Calculated properties

formula & system & functional & remark & result \\
\hline
clean (100) surface of TiN & one impact of a neutral 25 eV F atom, incident along the normal, on a line that passes 1.08 Å from N at the top and 1.12 Å from Ti 0.2 Å below the top, slab at 0 K & r²SCAN molecular dynamics & one trajectory, not a mean & largest depth attained by F along the inward normal from the uppermost host atom (negative above it) 0.16 Å; nearest approach of the impinging particle to any nitrogen atom 1.48 Å; nearest approach of the impinging particle to any titanium atom 1.30 Å; largest recoil energy imparted to any one titanium atom of the target 7.29 eV; largest recoil energy imparted to any one nitrogen atom of the target 6.58 eV \\
Si(100)-(2×1), with one F on each dimer atom & one impact of a neutral 25 eV F atom, incident along the normal, on a line that passes 1.31 Å from Si 2.5 Å below the top and 0.63 Å from Si 3.9 Å below the top, slab at 0 K & r²SCAN molecular dynamics & the slab is thin for this impact; one trajectory, not a mean & largest depth attained by F along the inward normal from the uppermost host atom (negative above it) 3.64 Å \\